formula & space group & system & method & remark & work function [eV] \\
\hline
BaCoNiP2 & I-4m2 & (100) surface, 5.7 Å film & PBEsol & - & 3.68 \\
(0001)-oriented CuPd2Sn4 surface & #166 & 9.0 Å thick film & HSEsol & - & 4.23 \\
SrMgZnGa2 & I-4m2 & (100) surface, 8.7 Å film & optB88-vdW & - & 3.05 \\
(001)-oriented BiMg4Pd surface & #15 & 10.5 Å thick film & PBEsol & - & 3.73 \\
(100)-oriented CaGa3Zn surface & #119 & 8.3 Å thick film & PBEsol & - & 3.95 \\
(001)-oriented Ga2Ru surface & #70 & 6.5 Å thick film & PBEsol & - & 4.47 \\
(110)-oriented GdRhSi surface & #62 & 3.7 Å thick film & PBEsol & - & 3.42 \\
(11-20)-oriented GeInN2Zr4 surface & #187 & 6.5 Å thick film & r2SCAN+SOC & - & 3.36 \\
(110)-oriented IrO4Ti surface & #109 & 4.6 Å thick film & v2-sregTM & - & 6.40 \\
(010)-oriented In4La3Mg2 surface & #12 & 5.0 Å thick film & PBEsol & - & 3.65 \\
(010)-oriented ClCsO2Rb surface & #8 & 9.7 Å thick film & mBEEF & - & 4.34 \\
(100)-oriented AuBaMg2Zn surface & #107 & 9.0 Å thick film & PBEsol & - & 3.21 \\
(100)-oriented As2Ga4NSb surface & #121 & 11.0 Å thick film & HSE06 & doubtful & 4.99 \\
(0001)-oriented AlMg2Pd surface & #194 & 8.6 Å thick film & HSE06 & - & 3.03 \\
Mg2Ir3Zn6 & C2/m & (100) surface, 8.6 Å film & PBEsol & - & 4.04 \\
(11-20)-oriented Al3Pt4Sc surface & #166 & 8.6 Å thick film & PBEsol & - & 4.67 \\
(0001)-oriented Ni3Ti-type Pd3Zr surface & - & 6.9 Å thick film & r2SCAN & - & 4.73 \\
(11-20)-oriented Li2NbSe4V surface & #187 & 3.4 Å thick film & PBEsol & - & 4.80 \\
Mg2Eu & P63/mmc & (10-10) surface, 16.2 Å film & r2SCAN & - & 2.88 \\
(11-20)-oriented Ba2Pt surface & #166 & 6.8 Å thick film & r2SCAN+SOC & - & 2.29 \\
(11-20)-oriented GePtZr surface & #186 & 8.6 Å thick film & optPBE-vdW & - & 4.63 \\
Fe7Ni2 & - & (0001) film, about 7 Å thick ({111} on the underlying cubic axes), with Ru for the outermost Fe & r2SCAN & doubtful & 4.09 \\
PtNiZn3 & C2/c & (110) surface, 8.2 Å film & vdW-DF3-opt2 & - & 4.74 \\
(100)-oriented Mg4Zr5 surface & #139 & 9.4 Å thick film & LDA & - & 3.58 \\
(101)-oriented Cu4RhZn5 surface & #123 & 11.6 Å thick film & HSE06 & - & 4.20 \\
(001)-oriented NiPt3Ta surface & #15 & 8.9 Å thick film & HSE06 & - & 5.14 \\
(001)-oriented Ir2SiZr surface & #63 & 10.3 Å thick film & PBEsol & - & 4.59 \\
LaRhNiP2 & P4/nmm & (100) surface, 8.1 Å film & r2SCAN & - & 3.92 \\
(100)-oriented MoNbW4 surface & #12 & 11.7 Å thick film & r2SCAN & - & 4.27 \\
(11-20)-oriented Ga2InRhSc4 surface & #166 & 11.8 Å thick film & optPBE-vdW & - & 4.00 \\
AuCu2Zn & - & (110) film, about 9 Å thick ({101} on the underlying tetragonal axes), with Cd for the outermost Au & HSE06 & doubtful & 4.46 \\
(001)-oriented anti-rutile NTi2 surface & - & 6.0 Å thick film & r2SCAN & - & 3.07 \\